Computed values

Compound; Symmetry; Case; Functional; Remark; Result; experiment
SrTiP2O8; C2/c; arsenic atom occupying a phosphorus lattice site (As_P), 1 of 8 replaced; HSE06; -; "calculated largest energy gap near the Fermi level 4.603 eV; calculated HOMO-LUMO energy gap ΔE_HL 4.603 eV"; undoped SrTiP2O8 (phase not stated): optical gap 3.6 eV (UV absorption edge, UV-Vis absorption)
Pt3Cu2Al10; C2/m; neutral native aluminum interstitial (Al_i), relative to the pure elements, supercell of 45 atoms; HSE06; doubtful: it includes the strain energy of another functional's geometry; energy of formation -0.09 eV; -
Ni3Al; P63/mmc; neutral Al vacancy, 24-atom cell, Ni-rich; PBEsol; -; energy of formation 2.25 eV; -
Ag3AuS2; Ibam; -; MS1; doubtful; harmonic mean of the directional hole effective masses 0.643 m₀; -
Al3As2Sb; P63mc; (10-10) surface, 7.1 Å thick film; r2SCAN+rVV10; doubtful: it includes the strain energy of another functional's geometry; surface energy γ 0.73 J/m²; -
RuGaF6; R-3; neutral F vacancy, 32-atom cell; HSE06; doubtful; calculated largest energy gap near the Fermi level 1.373 eV; -
V2Sn; I4/mmm; (101) surface, 12.1 Å film; HSE06; -; calculated VBM–CBM gap 0.00 eV; -
Zr2CuAl5; Pbam; Hf substituting for Zr, 1 in 8; r2SCAN; -; "cell parameter a 5.716 Å; cell parameter along the b axis 11.38 Å; c lattice constant 4.061 Å; average distance from the impurity site to the 12 nearest atoms 2.850 Å; ΔV_atom/V_atom -0.276 %"; -
Sc2Mn3ZnCd3; Cm; -; r2SCAN+rVV10; -; mean atomic volume 16.1 Å³/atom; -
CsGaP; Immm; -; r2SCAN; -; N(E) within ~0.2 eV of E_F 0.220 states/eV per atom; -
La2AuCu; Pmn21; -; PBEsol; -; formation energy from the elements -0.46 eV/atom; -
La2CoCuO6; R-3; (11-20) surface, 10.9 Å thick film; r2SCAN+rVV10; doubtful; net magnetization 0.20 μ_B/atom; -
PtNi2Cu3; P3m1; (11-20) surface, 5.2 Å thick film; HSE06; doubtful: it includes the strain energy of another functional's geometry; surface energy γ 1.58 J/m²; -
Al2SeS2; Cc; -; HLE16; -; harmonic mean of the directional hole effective masses 1.686 m₀; -
CoPt3Ni3; R3m; (11-20) surface, 6.6 Å thick film; GAM; -; calculated VBM–CBM gap 0.00 eV; -
Pt2Si; P31m; Pb substituting for Si (site 1 of 2), 1 in 9; HSE06; -; substitution energy 3.31 eV; -
gallium(II) oxide (GaO); Imm2; (110) surface, 5.8 Å thick film; r2SCAN; -; "mean nearest-neighbor separation 1.831 Å; geometric slab thickness excluding atomic radii 4.735 Å; minimum interatomic distance 1.800 Å"; -
Ti6CoCu5; Cmm2; -; EAM (force field); -; mean atomic volume 14.7 Å³/atom; -
CsRb4I5; Immm; (001) surface, 13.0 Å film; HISS+SOC; -; electron affinity 1.46 eV; -
Mn3Fe; P63/mmc; (10-11) surface, 11.5 Å thick film; PBEsol; -; "mean nearest-neighbor separation 2.303 Å; geometric slab thickness excluding atomic radii 10.60 Å; minimum interatomic distance 2.166 Å"; -
MgHgI2; R-3m; -; r2SCAN; -; formation energy from the elements -0.96 eV/atom; -
ordered Ga0.125Al0.875N; Fmm2; neutral aluminum-site vacancy (V_Al) (site 3 of 4), supercell size: 48 atoms; LDA; doubtful: the moment doesn't fit the electron count, so bands are partly filled on this k-mesh; "net μ_spin per cell 0.594 μB; largest local spin magnetic moment μ_spin 0.073 μB"; -
SrGe2I6; -; neutral antisite germanium on the iodine sublattice (Ge_I) (next to 1 Ge and 2 Sr) in a sheet, supercell size: 27 atoms; r2SCAN; -; electron affinity 4.61 eV; -
ordered Hf0.5Ti0.5S2; C2/m; -; PET-MAD-S 1.6+D3(BJ) (machine-learned potential); -; bulk elastic modulus 42 GPa; -
hP12-WB2; P63/mmc; -; TASK; -; N(E) within ~0.4 eV of E_F 0.227 states/eV per atom; -
VZn7; Fm-3m; gallium atom occupying a zinc lattice site (Ga_Zn) (next to 12 Zn), 1 of 28 replaced; LDA; doubtful; net μ_spin per cell 0.000 μB; -
Nb8Ru; I4/mmm; (101) surface, 12.3 Å thick film; WC; -; calculated VBM–CBM gap 0.00 eV; -
Ba2ZnSi2O7; C2/c; hydrogen atom occupying an oxygen lattice site (H_O) (site 4 of 4), 1 of 14 replaced; HSE06; -; "cell parameter a 8.591 Å; cell parameter along the b axis 10.79 Å; c lattice constant 8.395 Å; average distance from the impurity site to its closest neighbour 1.505 Å; ΔV_atom/V_atom 2.455 %"; -
ordered ZrBr1.5Cl0.5I2; P1; -; rev-vdW-DF2; doubtful; m_e* 2.30 m₀; -
Y2Rh2Au; P4/mbm; (100) surface, 7.1 Å thick film; PBEsol; -; N(E) within ~0.2 eV of E_F 0.611 states/eV per atom; -
CsNa2Bi; P-3m1; neutral Na vacancy (6-fold site), 32-atom cell; AM05; -; calculated HOMO-LUMO energy gap ΔE_HL 0.000 eV; -
rubidium hydrogen selenate (RbHSeO4); P1; fluorine atom occupying an oxygen lattice site (F_O) (site 5 of 12), with 8.33% fluorine; HSE06; -; "cell parameter a 4.676 Å; c lattice constant 10.96 Å; ΔV_atom/V_atom 3.046 %"; -